aluminum tetraoxycarbide (space group I-4)
functional: HISS
remark: without LO-TO splitting
highest phonon wavenumber at q = 0 (without LO–TO splitting): 867 cm⁻¹

Pb2SnSe3 (space group P-3m1)
functional: PET-OMAD-S (machine-learned potential)
C<sub>44</sub>: 41.66 GPa
Poisson's ratio from the Hill-averaged bulk and shear moduli: 0.297
longitudinal sound velocity v<sub>l</sub> (polycrystalline): 3.159 km/s
polycrystalline transverse sound velocity: 1.696 km/s
elastic Debye temperature θ<sub>D</sub>: 186.3 K

CaYAgSe3 (space group Cmcm)
functional: DFT (PBEsol)
average volume per atom: 23.5 Å³/atom

inverse perovskite Sr<sub>3</sub>SnO
functional: N12
remark: without LO-TO splitting
highest phonon wavenumber at q = 0 (without LO–TO splitting): 254 cm⁻¹

CsBrF<sub>2</sub> (space group P6<sub>3</sub>/mmc)
functional: DFT (PBEsol)
ε(0): 5.6

ZrTiGe<sub>2</sub>O<sub>8</sub> (space group I-4)
functional: SevenNet-l3i5+D3(BJ) (machine-learned potential)
average volume per atom: 10.1 Å³/atom

LiLuNiSn (space group F-43m)
functional: DFT-LDA
lowest zone-center optical phonon frequency (negative if imaginary): 154.2 cm⁻¹

Sc<sub>2</sub>BiAs (space group R-3m)
functional: PET-OMAD-S (machine-learned potential)
G<sub>H</sub>: 38.44 GPa
isotropic Young's modulus in the Voigt–Reuss–Hill (VRH) scheme: 98.21 GPa
C<sub>11</sub>: 117.5 GPa
C<sub>12</sub>: 41.58 GPa
C<sub>13</sub>: 58.59 GPa
C<sub>33</sub>: 110.2 GPa